Computed values

Cu2InMoO4 (R-3m), temperature: 300 by r²SCAN+U (remark: without scattering by spins) => largest eigenvalue of κ_lat (r2SCAN+U, phonon BTE, T = 300 K) 29.84 W m-1 K-1, r2SCAN+U BTE mean phonon thermal conductivity at 300 K neglecting phonon-isotope scattering 26.04 W m-1 K-1, lattice thermal conductivity along the a axis at 300 K from the Boltzmann transport equation with r2SCAN+U 22.63 W m-1 K-1, lattice contribution to the thermal conductivity along b at 300 K (Peierls–Boltzmann equation, r2SCAN with a Hubbard U correction) 22.63 W m-1 K-1, r²SCAN+U Boltzmann transport lattice thermal conductivity κ_lat along [001] at 300 K 29.84 W m-1 K-1